compound, symmetry, system, theory, remark, result
AlSiS3, P-31m, -, r2SCAN+D3(BJ), -, average electron effective mass 0.43 m0
Mg4SiGeO8, "F-43m, no. 216", -, hybrid DFT (HSE06), -, computed minimum direct band gap 5.959 eV
YVIr2Al, I-4m2, -, MACE-MPA-0 (machine-learned potential), -, volume per atom 18.0 Å^3/atom
Sc4Se3STe2, C2, -2% biaxial strain in the (010) plane, DFT (r2SCAN), -, maximum distance from Te to its first-shell neighbors 2.913 Å; out-of-plane strain ε⊥ for the (010) orientation 1.615 %
WMoO4, "Cmmm, no. 65", -1.5% [001] uniaxial strain, hybrid DFT (HSE06), -, electronic density of states near the Fermi level (within about 0.2 eV) 0.221 states/eV per atom
Pb2Be2SSe3, "P3m1, no. 156", -, PET-OMAD-S (machine-learned potential), -, volume per atom 24.2 Å^3/atom
Mo2Sn2PtS10, "P-3m1, no. 164", -, LAK, -, magnetic moment per atom 0.02 Bohr magnetons per atom
BaNi2Ti2O7, "I4/mmm, no. 139", -, HISS, not the ground state, volume per atom 11.0 Å^3/atom
K4SeSO6, "P3m1, no. 156", (0001) in-plane biaxial strain of -2%, MS0, -, volume per atom 18.4 Å^3/atom
LiCu6In, "P-6m2, no. 187", -, DFT (r2SCAN), -, volume per atom 12.9 Å^3/atom
VPt2S3Se3, "P3m1, no. 156", -, hybrid DFT (HSE06), -, electronic density of states near the Fermi level (within about 0.2 eV) 0.216 states/eV per atom; spin polarization around the Fermi energy 36.80 %; maximum atom-resolved spin moment 1.823 Bohr magnetons
Sc3CoAl3Ga2, "P-62m, no. 189", -, DFT (r2SCAN), -, phonon contribution to the basal-plane electrical resistivity at 300 K 32.30 μΩ cm; c-axis ρe-ph at 300 K 23.95 μΩ cm; λep 0.247; mean free path le of conduction electrons at 300 K 8.813 nm
Zr2Ni2Ga, "Cmmm, no. 65", -, SevenNet-l3i5 (machine-learned potential), -, lowest zone-centre optic mode frequency (negative when imaginary) 68.58 cm-1
In2S2Te, "Cc, no. 9", -, hybrid DFT (HSE06), -, volume per atom 31.6 Å^3/atom
Hf2ZrIr6Pt3, "C2/m, no. 12", (001) in-plane biaxial strain of +0.75%, MS-B86bl, -, electronic density of states near the Fermi level (within about 0.4 eV) 0.485 states/eV per atom; elastic strain energy 3.345 meV per atom; avg. in-plane stress (+ = tension) 4.645 GPa
Li2TlAsI6, R-3, -, MS-B86bl, -, volume per atom 40.4 Å^3/atom
TlCdRhF6, "P312, no. 149", -, PET-MAD-S 1.6 (machine-learned potential), without LO-TO splitting, ω_max(Γ) 496 cm-1
Ta2Si, I4/mcm, -1.2% uniaxial strain along [100], rSCAN, -, volume per atom 16.0 Å^3/atom
CsIrS2, "R-3m, no. 166", -, MACE-MPA-0 (machine-learned potential), -, lowest zone-centre optic mode frequency (negative when imaginary) -40.40 cm-1
Cd2SnSiP4, "I-4, no. 82", (110) in-plane biaxial strain of -2.4%, DFT (r2SCAN), -, volume per atom 22.6 Å^3/atom
MgAg2SnS4, P-42m, -, DFT (PBEsol), -, Debye temperature (elastic) 223.1 K
ZrPtSn, "F-43m, no. 216", -, DFT (r2SCAN), without LO-TO splitting, ω_max(Γ) 191 cm-1
Mg2ZrTi, "P4mm, no. 99", -, WC, -, computed bandgap 0.00 eV
MoGe, Pm-3m, on the lattice of MoSi, hybrid DFT (HSE06), doubtful, mean magnitude of the group velocity on the Fermi surface 5.357 10⁵ m/s